DFT results

r²SCAN predicts that C15 YFe2 [Fd-3m] has a field gradient Vzz (Y) of 0.00 ×10²¹ V/m², a field gradient Vzz (Fe) of -5.34 ×10²¹ V/m² and a field gradient's asymmetry (Fe) of 0.00.
r²SCAN gives Ni15Ge4Si [P4/mmm] a field gradient Vzz (Si) of -0.37 ×10²¹ V/m² and a field gradient's asymmetry (Si) of 0.00.
r²SCAN gives Nb3NiAl3Ge2 [P-62m, #189] a field gradient Vzz (Ge) of -4.09 ×10²¹ V/m², a field gradient's asymmetry (Ge) of 0.00, a quadrupole coupling size (Ge) of 19.4 MHz and a highest NQR line (Ge) of 3.23 MHz.
r²SCAN gives BaCa2Pd9 [R-3m, #166] a field gradient Vzz (Ba) of 7.71 ×10²¹ V/m², a field gradient's asymmetry (Ba) of 0.00, a quadrupole coupling size (Ba) of 44.0 MHz, a highest NQR line (Ba) of 22.0 MHz, a field gradient Vzz (Ca) of 0.64 ×10²¹ V/m² and a field gradient's asymmetry (Ca) of 0.00.
r²SCAN gives Sc6Rh5Pd [Immm] a field gradient Vzz (Pd) of -0.36 ×10²¹ V/m², a field gradient's asymmetry (Pd) of 0.52, a quadrupole coupling size (Pd) of 5.68 MHz and a highest NQR line (Pd) of 1.63 MHz.
r²SCAN predicts that BaRh2Zn [R3m] has a field gradient Vzz (Ba) of -15.8 ×10²¹ V/m², a field gradient's asymmetry (Ba) of 0.00, a quadrupole coupling size (Ba) of 90.4 MHz, a highest NQR line (Ba) of 45.2 MHz, a field gradient Vzz (Zn) of 11.0 ×10²¹ V/m² and a field gradient's asymmetry (Zn) of 0.00.
r2SCAN+rVV10 predicts that Rb2Ba3Br8 [C2/m, #12] has a field gradient Vzz (Rb) of 1.02 ×10²¹ V/m², a field gradient's asymmetry (Rb) of 0.84, a quadrupole coupling size (Rb) of 3.30 MHz and a highest NQR line (Rb) of 1.84 MHz.
r²SCAN predicts that Fe3Rh12Ga [P4/mmm, #123] has a field gradient Vzz (Ga) of 0.21 ×10²¹ V/m², a field gradient's asymmetry (Ga) of 0.00, a quadrupole coupling size (Ga) of 0.861 MHz and a highest NQR line (Ga) of 0.430 MHz.
r²SCAN predicts that Ca2PdGa6 [P-3m1, #164] has a field gradient Vzz (Ca) of 1.39 ×10²¹ V/m², a field gradient's asymmetry (Ca) of 0.00, a quadrupole coupling size (Ca) of 1.38 MHz, a highest NQR line (Ca) of 0.295 MHz, a field gradient Vzz (Pd) of -2.07 ×10²¹ V/m² and a field gradient's asymmetry (Pd) of 0.00.
r²SCAN gives Mg3CdO4 [Pmn2_1, #31] a field gradient Vzz (Cd) of 3.45 ×10²¹ V/m² and a field gradient's asymmetry (Cd) of 0.01.
r²SCAN predicts that Ag9Ge2O8(NO3) [P1, #1] has a field gradient Vzz (N) of -1.40 ×10²¹ V/m², a field gradient's asymmetry (N) of 0.05, a quadrupole coupling size (N) of 0.692 MHz and a highest NQR line (N) of 0.528 MHz.
r²SCAN gives Ir4Sn3Si [Pm] a field gradient Vzz (Si) of 2.30 ×10²¹ V/m² and a field gradient's asymmetry (Si) of 0.50.